cesium hexabromoplatinate (Fm-3m, cubic)
functional: DFT-LDA
effective mass of electrons: 0.65 m0

ordered Ge1.5Si1.5N4 (P-6, hexagonal), +1.5% biaxial strain in the (0001) plane
functional: MS2
effective mass of electrons: 0.33 m0

ZnCdMgS3 (P3m1, trigonal), +2.4% biaxial strain in the (0001) plane, other dimensions held
functional: r²SCAN+D3(BJ)
effective mass of electrons: 0.20 m0

ScCuCl4 (P2/m, monoclinic)
functional: PBE+D3(BJ)
remark: doubtful
effective mass of electrons: 1.76 m0

NbYPb2O6 (Fm-3m, cubic)
functional: GGA-PBEsol
effective mass of electrons: 0.27 m0

Al5InSb6 (P31m)
functional: r2SCAN meta-GGA
remark: doubtful
effective mass of electrons: 0.31 m0

W2MoO9 (Cmmm)
functional: r2SCAN meta-GGA
remark: doubtful
effective mass of electrons: 0.25 m0

ordered Sb2S1.5Se1.5 (P21/m, monoclinic), +0.5% biaxial strain in the (001) plane
functional: r²SCAN+D3(BJ)
effective mass of electrons: 0.35 m0

InGaAl2S5O (P1), +3% biaxial strain in the (001) plane
functional: r2SCAN meta-GGA
effective mass of electrons: 0.22 m0

NaI (Fm-3m), +1% biaxial strain in the (111) plane
functional: GGA-PBEsol
effective mass of electrons: 0.26 m0

TiHfSr2O6 (I4/m, tetragonal)
functional: GGA-PBEsol
remark: doubtful
effective mass of electrons: 0.78 m0

ZrSiC2 (P3m1, trigonal)
functional: r2SCAN meta-GGA
remark: doubtful
effective mass of electrons: 0.56 m0

Cu2O (Pn-3m)
functional: DFT-LDA
effective mass of electrons: 0.90 m0
expt.: electron mass = 0.99 m_e

GeZr2SiO8 (Cmm2, orthorhombic)
functional: PBE+U
effective mass of electrons: 0.83 m0

Ga4Br7 (R-3m), +1.5% biaxial strain in the (0001) plane, other dimensions held
functional: GGA-PBEsol
effective mass of electrons: 0.50 m0

LaTa3O9 (C2/m), +2% uniaxial strain along [010], other dimensions held
functional: GGA-PBEsol
remark: doubtful
effective mass of electrons: 0.47 m0

Al4PbBaTe8 (P422, tetragonal)
functional: GGA-PBE
effective mass of electrons: 0.30 m0

LaLuO3 (Pnma)
functional: GGA-PBE
effective mass of electrons: 2.23 m0

lithium zinc antimonide (P63mc, hexagonal), +2.4% uniaxial strain along [010]
functional: DFT-LDA
remark: doubtful: the gap is so narrow that the bands may be inverted
effective mass of electrons: 0.14 m0

RbLaS2 (R-3m), +0.8% uniaxial strain along [0001]
functional: GGA-PBEsol
effective mass of electrons: 0.64 m0

Zr5S8Se2 (P-3m1)
functional: GGA-PBEsol
remark: doubtful: the gap is so narrow that the bands may be inverted
effective mass of electrons: 0.49 m0

rhombohedral aluminium carbide
functional: GGA-PBEsol
effective mass of electrons: 0.34 m0

Pb2HfTiO6 (Amm2)
functional: mBJ
remark: doubtful
effective mass of electrons: 1.40 m0

matlockite-type BaFI (P4/nmm), -0.75% uniaxial strain along [110]
functional: GGA-PBEsol
effective mass of electrons: 0.46 m0

TiAl2BaO6 (P4/mmm, tetragonal)
functional: DFT-LDA
effective mass of electrons: 0.88 m0

InGa3Se4 (P3m1)
functional: r²SCAN+D3(BJ)
effective mass of electrons: 0.13 m0

AlGa2SbAs2 (Cm, monoclinic), +2% biaxial strain in the (001) plane, other dimensions held
functional: r2SCAN meta-GGA
effective mass of electrons: 0.05 m0

copper iodide (P3m1, trigonal)
functional: r²SCAN+D3(BJ)
effective mass of electrons: 0.24 m0
expt.: CuI (F-43m): electron mass = 0.33 m_e

ordered W0.25Mo0.75O3 (Pm, monoclinic), +0.5% biaxial strain in the (001) plane
functional: DFT-LDA
effective mass of electrons: 0.98 m0

Mg2GeSiN4 (Pc, monoclinic)
functional: PBEsol+D3(BJ)
effective mass of electrons: 0.31 m0

ordered WS1.75Se0.25 (Cm, monoclinic)
functional: r²SCAN+rVV10
remark: doubtful
effective mass of electrons: 0.48 m0

lanthanum scandate (P3m1, trigonal)
functional: PW91
effective mass of electrons: 1.06 m0